Computed values

At the DFT (PBEsol) level, the (100) surface of PtPdGeSi in Pmn21 (7.2 Å film) shows a DOS near E_F (about ±0.2 eV) of 0.386 states/eV per atom.
At the PET-OMat-S (machine-learned potential) level, the point defect Bi_{i}^{0} in CuAu-type NaBi (Bi-rich environment, 32 atoms per supercell) shows an E_f of 1.75 eV.
According to r2SCAN+D4, the point defect V_{F}^{0} (site 2 of 3) in ordered Mg0.25Zn0.75F2 in Immm, no. 71 (relative to the pure elements, supercell of 36 atoms) (remark: doubtful: it includes the strain energy of another functional's geometry) has an E_f of 6.09 eV.
According to r2SCAN meta-GGA, NbWMo2 in Cmm2, no. 35 has a DOS near E_F (about ±0.4 eV) of 0.495 states/eV per atom.
According to DFT (PBEsol), the (110) surface of L10 PdNi in P4/mmm (11.3 Å film) has a DOS near E_F (about ±0.2 eV) of 1.602 states/eV per atom, a spin polarisation near the Fermi level of -74.28 % and a maximum local spin moment of 0.872 μ_B.
According to PET-OMat-S (machine-learned potential), P substituting for S in a sheet of GeSSe (1 in 12) has a substitution energy of 1.26 eV.
At the DFT (PBE) level, a (0001) slab of C40 TaSi2 in P6_422, no. 181 (13.1 Å thin film) shows a DOS near E_F (about ±0.2 eV) of 0.640 states/eV per atom.
According to DFT (PBEsol), the point defect Ag_{Au} (site 1 of 3) in AuCuSn2 in R3, no. 146 (1/6 substitution) has a substitution energy of 0.45 eV.